At the r2SCAN+rVV10 level, the band of the antisymmetric deformation of CH3 bonded to In (4 modes per cell) at the reacting site after the step Hf-O-H* + InMe3 → Hf-O-InMe2* + CH4 (earlier: HfCl4 binds at O-H and loses Cl as HCl, then H2O replaces the grafted group's Cl with OH, releasing HCl (three times)) on α-cristobalite SiO2(101) with a single-silanol density of 4.9 nm⁻² (cell area 1.6 nm²) (remark: such values missed their lab check in r2SCAN+rVV10; the product may have lower forms) shows a lowest harmonic frequency in the band of 1437 cm^-1 and a highest harmonic frequency in the band of 1450 cm^-1.